Computed values

monoclinic HfO$_{2}$ [P2$_{1}$/c], W$_{\mathrm{Hf}}$, charge -1, spin 3/2, about C1 symmetry, nucleus: Hf with 7 O at 2.04 to 2.24 Å, 3.41 Å from the atom with the most spin by hybrid DFT (HSE06) (remark: hardly checked against measurements for such a metal; the isotropic part lacks core polarization) -> ¹⁷⁷Hf principal hyperfine coupling constant (smallest in magnitude) 4.48 MHz, intermediate-magnitude principal value of the ¹⁷⁷Hf hyperfine tensor 4.73 MHz, ¹⁷⁷Hf A-tensor eigenvalue of largest magnitude 4.99 MHz